DFT results

orthorhombic Ir3Ni (Pmmm) by HSE06 → theoretical band gap 0.00 eV
Y2Ni4Ga3Si (P-4m2) by r²SCAN → lattice constant a 3.990 Å, lattice constant c 9.837 Å
trigonal Sr3NiAl3Ge2 (P31m) by AM05 → density of states within about 0.4 eV of the Fermi level 0.465 states/eV per atom
YInSe3 (P3m1) by LDA → hole mass (harmonic mean over directions) 0.440 m_e
monoclinic IrPt2Al4 (C2/m) by LDA → density of states within about 0.4 eV of the Fermi level 0.153 states/eV per atom
tetragonal HfTa4C5(001) surface (I4/m), 8.9 Å thick film by PBEsol → theoretical band gap 0.00 eV
α-YC2, C-site Si (SiC), sublattice concentration 1/16 by HSE06 → density of states within about 0.4 eV of the Fermi level 0.226 states/eV per atom
monoclinic Sn2PtS6 (C2/m), two-dimensional crystal, 1L by r2SCAN+D3(BJ)+SOC → mean electron effective mass 0.78 electron masses
ScTiIr, (001) film, about 8 Å thick (on the ordered crystal's own axes), with La for the outermost Sc by r²SCAN → density of states within about 0.2 eV of the Fermi level 0.844 states/eV per atom, spin polarisation near the Fermi level -3.82 %, largest spin moment on one atom 0.558 μB
Sr2Sn2Bi, film with its surfaces parallel to the (110) planes, film thickness ~9 Å, plane indexed on the ordered lattice, In replacing the outermost Sn atoms by PBEsol → density of states within about 0.2 eV of the Fermi level 0.594 states/eV per atom
monoclinic IrPTe (P21/c) by SevenNet-l3i5 (machine-learned potential) → lowest optical phonon at the zone centre (negative if imaginary) 66.22 cm⁻¹
Y2CI2, Sc substituting for Y in a sheet, 1 in 14 by HSE06 → theoretical widest gap near the Fermi level 1.207 eV, theoretical gap between filled and empty levels 1.207 eV
Au2Sn3 (P63/mmc), (0001) surface, 19.7 Å film by r²SCAN → surface energy 0.51 J/m²
tetragonal Au5Ag2Cu (I4/mmm) by HISS (remark: doubtful) → density of states within about 0.2 eV of the Fermi level 0.190 states/eV per atom
monoclinic SrGeV2O8(100) surface (C2/m), 8.4 Å thick film by HSEsol → theoretical smallest direct gap 2.593 eV
Pb3Zr2TiO9 (Cm), Bi substituting for Zr, 1 in 6 by DD-RSH-CAM (remark: doubtful) → theoretical widest gap near the Fermi level 2.042 eV
monoclinic Cd3BPO7 (Cm) by PBEsol (remark: doubtful) → hole mass (harmonic mean over directions) 1.745 m_e
monoclinic SrHOBr (C2/m) by PBEsol → lattice constant a 10.97 Å, lattice constant b 4.246 Å, lattice constant c 7.252 Å
L12 TiPd3 (Pm-3m), Ti-site vanadium, sublattice concentration 1/8 by r²SCAN (remark: doubtful) → density of states within about 0.4 eV of the Fermi level 0.327 states/eV per atom, net spin moment of the cell 2.02 μB
tetragonal HfTiAs (I4/mmm) by LDA → theoretical band gap 0.00 eV
orthorhombic Au2Al (Cmc21), neutral vacant Au site (VAu) (10-fold site), 36-atom host supercell by HSE06 → density of states within about 0.4 eV of the Fermi level 0.262 states/eV per atom
zinc-blende BeSe (F-43m), Be-site C (CBe), sublattice concentration 1/27 by DD-r2SCANH → theoretical widest gap near the Fermi level 2.207 eV, theoretical gap between filled and empty levels 2.207 eV [lab value: undoped BeSe (adamantine, F-43m): band gap 4.3 eV (300 K)]
rhombohedral SrTiF6 (R-3m) by PBEsol → volume 12.9 Å³ per atom
tetragonal GaAl4Sb5 (I-4), neutral vacant Sb site (VSb) (next to 3 Al and 1 Ga), 30-atom host supercell by AK13 → theoretical widest gap near the Fermi level 0.425 eV, theoretical gap between filled and empty levels 0.000 eV [lab value: Al0.8Ga0.2Sb (alloy, F-43m): band gap 1.49 eV (300 K, cast ingot, p-type 8.6e17 to 2.8e18 cm-3, optical)]
Ti3Ni3GeSi2, film with its surfaces parallel to the (10-10) planes, film thickness ~10 Å, plane indexed on the ordered lattice, V replacing the outermost Si atoms by HSE06 → net magnetic moment 0.42 μB per atom
tetragonal MgPd5Ga2 (I4/mmm), neutral vacant Pd site (VPd) (next to 4 Ga, 2 Mg and 6 Pd), 32-atom host supercell by HSE06 → density of states within about 0.4 eV of the Fermi level 0.203 states/eV per atom
cubic Ir7Cu (Fm-3m), neutral Ir antisite on the Cu site (IrCu), 32-atom host supercell by HISS → density of states within about 0.4 eV of the Fermi level 0.569 states/eV per atom
Ti7CN6 (C2/m), neutral Ti vacancy (site 3 of 4), 42-atom cell by PBEsol → density of states within about 0.4 eV of the Fermi level 0.323 states/eV per atom
orthorhombic Lu2PdCu (Pmc21) by PBEsol → bulk modulus 94 GPa
monoclinic MgHgZn2Se3S (Cm) by SevenNet-l3i5 (machine-learned potential) → formation energy -0.72 eV per atom
NbWSi3C5 (P3m1), neutral C-on-Si antisite (site 2 of 3), 40-atom cell by PBEsol → density of states within about 0.4 eV of the Fermi level 0.314 states/eV per atom
tetragonal FePt3Ni12 (I4/mmm), neutral vacant Ni site (VNi) (next to 8 Ni and 4 Pt), 32-atom host supercell by PBEsol → density of states within about 0.4 eV of the Fermi level 1.320 states/eV per atom, spin polarisation near the Fermi level -51.12 %, net spin moment of the cell 23.28 μB, largest spin moment on one atom 2.947 μB